[PET-OMat-S+D3(BJ) (machine-learned potential)] Cs2LiAlCl6 (P-3m1): stiffness matrix element C44 = 4.92 GPa, VRH Poisson's ratio = 0.271
[DFT (LDA)] ZrSHCl (R3m), neutral Cl vacancy, 28-atom cell: M_tot per cell = 1 Bohr magnetons, largest atomic spin magnetic moment = 0.060 Bohr magnetons
[hybrid DFT (HSE06)] CsCl-type RhZn, (110) face, 14.7 Å film (remark: doubtful: the k-mesh, or the interpolation on it, may be too coarse): average DOS within approximately ±0.2 eV of the Fermi level = 0.366 states/eV per atom
[DFT (LDA)] Al₃NiRh₂ (P4/mmm), (110) face, 8.4 Å film: average DOS within approximately ±0.2 eV of the Fermi level = 0.437 states/eV per atom
[DFT-PBEsol] AgAuIn (P4/nmm): V/N = 18.6 Å3/atom
[BEEF-vdW] CaPtSb (Pnma), As substituting for Sb, 25% As: average DOS within approximately ±0.4 eV of the Fermi level = 0.427 states/eV per atom
[hybrid DFT (HSE06)] gahnite (ZnAl2O4), Bi-on-Al substitution, 1-in-8 replacement: a = 8.276 Å, ⟨d⟩ from the doped site to its 6 NNs = 2.263 Å, relative change in mean atomic volume = 7.314 %
[hybrid DFT (HSE06)] CsCaHF2 (P4/mmm), Ba substituting for Cs, 1 in 8: calculated largest energy gap near the Fermi level = 5.233 eV, calculated energy gap between occupied and unoccupied states = 0.000 eV
[DFT-PBEsol] Cd3ZnS3Se (Pmm2): effective mass of electrons = 0.11 m_0
[DFT (r2SCAN)] zinc indium sulfide (P-42m): effective mass of electrons = 0.20 m_0
[r2SCAN+SOC] SrCa2Au3 (P4/mmm), (110) surface, 10.3 Å film: workfunction = 2.69 eV
[DFT (r2SCAN)] MgO₅SiV (Cc), neutral Vac(Mg), 32-atom cell: M_tot per cell = 2 Bohr magnetons, largest atomic spin magnetic moment = 0.775 Bohr magnetons